Crystal	Symmetry	System	Theory	Remark	Result
TeSe2	No. 5	ultrathin sheet, 5 layers	r2SCAN+D3(BJ)+SOC	-	hole mass (harmonic mean over directions) 0.330 m_e
Ti2VGe2	No. 127	(100) facet, 9.8 Å film	PBEsol+DMFT	-	largest lasting moment of a d shell in the paramagnet 1.932 μB; largest instantaneous moment of a d shell 2.622 μB
ordered In0.5Al0.5N	No. 8	point defect Zn_Al (site 2 of 3), 1 in 8	PBEsol	-	substitution energy 4.03 eV
RhAl3	No. 194	(11-20) facet, 6.4 Å film	r2SCAN+D3(BJ)	-	surface energy 1.66 J/m2
Ti4GaC2	Cmcm	neutral Ga vacancy, 42-atom cell	r²SCAN	-	mean outward shift of the defect site's first shell of neighbours -0.064 Å; largest shift of a host atom 0.111 Å
Sr3Ca5Ni2S12	No. 155	-	LDA	doubtful: it includes the strain energy of another functional's geometry	energy of mixing from Ca4NiS6 and Sr4NiS6 in the R-3c structure -2.570 meV/atom
NbW2Mo	F-43m	(110) surface, 4.5 Å film	HSE12	-	work function 4.43 eV
Zn3Sb2	P-1	(100) surface, 4.2 Å film	PBEsol	-	electron affinity 3.55 eV
LiCu3MnS4	No. 215	point defect Cu_Mn⁰, 36-atom cell	OFR2	-	net spin moment of the cell 6.215 μB; largest spin moment on one atom 2.612 μB
Y3CBi	P63/mmc	-	HSEsol	-	theoretical band gap 0.00 eV
PbBiSbO6	No. 149	-	MACE-MPA-0 (machine-learned potential)	-	shear modulus (Hill average) 36.86 GPa; Young's modulus (Hill average) 95.84 GPa; highest zone-centre vibration of the computed cell 588.0 cm⁻¹; energy of mixing from PbSb2O6 and PbBi2O6 in the P-31m structure 4.144 meV/atom; Poisson's ratio (Hill average) 0.300; longitudinal speed of sound in a polycrystal 4.213 km/s
A15 Mo3Si	Pm-3n	In substituting for Si, 25% In	PBEsol	-	density of states within about 0.4 eV of the Fermi level 0.486 states/eV per atom